DFT results

compound	functional	adsorbate net charge from Bader charge analysis [e]	adsorption-induced work function shift Δφ for a surface area of 1.35 nm² per adsorbate [eV]	wavenumber of the stiffest harmonic adsorbate mode [cm-1]
CH3CC* on Ru(10-15)	rev-vdW-DF2	-0.70	-0.19	3012